Calculated properties

## quartz (silicon dioxide) (P3221, #154), Si-site C next to Si-site Ge, total spin moment of 0 μB in the 0 charge state and 1 μB in the -1 charge state
r²SCAN results
remark: one charge is never the lowest (negative U); one vibration describes it poorly; such values missed their lab check
Huang Rhys factor (charge 0, from the geometry of charge -1): 85
effective phonon energy (charge 0, along the 0/-1 configuration coordinate): 27 meV
effective phonon energy (charge -1, along the 0/-1 configuration coordinate): 30 meV
emission width at 0 K (hole capture at charge -1): 0.67 eV